DFT results

NbVAu10 (space group C2/m); HSE06 (remark: not the ground state; doubtful: the cells may be in different spin or electronic states, so their differences needn't come from the stated change); mixing energy relative to NbAu₅ and VAu₅ in the Cmmm structure -14.79 meV atom⁻¹